Calculated properties

When a shorted capacitor of polar (Pca21) ZrO2 (001) between Co-ended CoSi2(001) electrodes (8 cation planes thick, fluorite-type CoSi2 strained to fit the film, abrupt single-domain model, polarization counted from cubic fluorite, polarized from bottom to top, with one O moved from the film's outermost layer into the electrode at the top interface, one per 53 Å², neutral cell) is calculated with PBEsol on r2SCAN+rVV10 geometries (remark: the same calculation in r2SCAN+rVV10 missed its lab check), the O transfer energy from the film into the electrode is 3.21 eV.
We ran PBEsol with a finer k-mesh on r2SCAN+rVV10 geometries on a short-circuited Rh(110)/HfO2(001)/Rh(110) capacitor with a polar Pca2_1 film (8 cation planes thick, fcc Rh strained to fit the film, abrupt single-domain model, polarization counted from cubic fluorite, polarized from bottom to top, with one O moved from the film's outermost layer into the electrode at the bottom interface, one per 79 Å², neutral cell) (remark: the same calculation in r2SCAN+rVV10 missed its lab check) and found that its O transfer energy from the film into the electrode is 2.84 eV.
We ran RPBE on r2SCAN+rVV10 geometries on a shorted capacitor of polar (Pca21) ZrO2 (001) between Ru(0001) electrodes (8 cation planes thick, hcp Ru strained to fit the film, abrupt single-domain model, polarization counted from cubic fluorite, polarized from bottom to top, with one O moved from the film's outermost layer into the electrode at the bottom interface, one per 80 Å², neutral cell) (remark: the same calculation in r2SCAN+rVV10 missed its lab check; the electrode is strained by up to 5.5%) and found that its O transfer energy from the film into the electrode is 3.91 eV.
We ran PBEsol with a finer k-mesh on r2SCAN+rVV10 geometries on a short-circuited Ru(0001)/Hf0.5Zr0.5O2(001)/Ru(0001) capacitor with a polar Pca2_1 film (8 cation planes thick, ordered alloy, hcp Ru strained to fit the film, abrupt single-domain model, polarization counted from cubic fluorite, polarized from bottom to top, with one O moved from the film's outermost layer into the electrode at the bottom interface, one per 79 Å², neutral cell) (remark: the same calculation in r2SCAN+rVV10 missed its lab check; the electrode is strained by up to 5.9%) and found that its O transfer energy from the film into the electrode is 3.85 eV.
When a short-circuited Mo(110)/ZrO2(001)/Mo(110) capacitor with a polar Pca2_1 film (8 cation planes thick, bcc Mo strained to fit the film, abrupt single-domain model, polarization counted from cubic fluorite, polarized from bottom to top, with one O moved from the film's outermost layer into the electrode at the bottom interface, one per 80 Å², neutral cell) is calculated with RPBE on r2SCAN+rVV10 geometries (remark: the same calculation in r2SCAN+rVV10 missed its lab check), the O transfer energy from the film into the electrode is 2.92 eV.
We ran r2SCAN+rVV10 on a short-circuited Ir(110)/ZrO2(001)/Ir(110) capacitor with a polar Pca2_1 film (8 cation planes thick, fcc Ir strained to fit the film, abrupt single-domain model, polarization counted from cubic fluorite, polarized from bottom to top, with one O moved from the film's outermost layer into the electrode at the bottom interface, one per 80 Å², neutral cell) (remark: this method missed its lab check) and found that its O transfer energy from the film into the electrode is 4.47 eV.
We ran PBEsol on r2SCAN+rVV10 geometries on a shorted ZrO2 FeCAP (Pca21 phase, (001) orientation) with RhAl(110) on both sides (8 cation planes thick, CsCl-type RhAl strained to fit the film, abrupt single-domain model, polarization counted from cubic fluorite, polarized from bottom to top, with one O moved from the film's outermost layer into the electrode at the top interface, one per 80 Å², neutral cell) (remark: the same calculation in r2SCAN+rVV10 missed its lab check; an electrode reconstructed; the defect may be spread over several sites; includes a slide or shear of the stack) and found that its O transfer energy from the film into the electrode is 2.56 eV.
We ran RPBE on r2SCAN+rVV10 geometries on a shorted capacitor of polar (Pca21) Hf0.5Zr0.5O2 (001) between Ag(111) electrodes (8 cation planes thick, ordered alloy, fcc Ag strained to fit the film, abrupt single-domain model, polarization counted from cubic fluorite, polarized from bottom to top, with one O moved from the film's outermost layer into the electrode at the bottom interface, one per 79 Å², neutral cell) (remark: the same calculation in r2SCAN+rVV10 missed its lab check) and found that its O transfer energy from the film into the electrode is 3.81 eV.